| crystal | space group | system | theory | remark | result |
|---|---|---|---|---|---|
| adsorbed CH3CH(CH3)NCCH3 → adsorbed CH3CH(CH3)NCCH2 + adsorbed H on η2-CuAl(001) with Al/Cu termination, lattice axes labelled so that b < c < a | - | - | optB88-vdW//rev-vdW-DF2 | the same calculation in rev-vdW-DF2 missed its lab check | activation energy (E_a) relative to the adsorbed reactant state 1.05 eV |
| cubic scandium oxide | Ia-3 | nitrogen-nitrogen pair (N_O–N_O), charge +1, C2 symmetry, local vibrational mode: the only one, mainly a stretch of N-N | r²SCAN | - | kinetic energy distribution (KED) fraction for one of the two N atoms in the defect 0.50; mode kinetic energy fraction on the second of the defect's two N atoms 0.50; angle between ⟨110⟩ and the displacement of the other of the two N atoms in the defect 9 deg |
| monoclinic hafnium oxide | - | scandium-carbon pair (Sc_Hf–C_O), most stable geometry for each charge state | DD-r2SCAN | the spin is unsure; not checked against measurements | defect relaxation volume in charge state +1 at E_F = E_VBM -0.3 Å^3; charge-state +1 relaxation volume, Fermi level pinned to the conduction band edge 0.9 Å^3 |
| Ge(100)-(2×1), with one H on each dimer atom, after replacing 1.6 H per nm² by Br | - | reaction H(surface) + HBr(g) → Br(surface) + H2(g), 1.28 nm² cell | (RPA+rSE)@PBEsol//r2SCAN+rVV10 | r2SCAN+rVV10 missed its lab check on metals | integral reaction energy at this coverage, averaged from zero coverage -0.94 eV |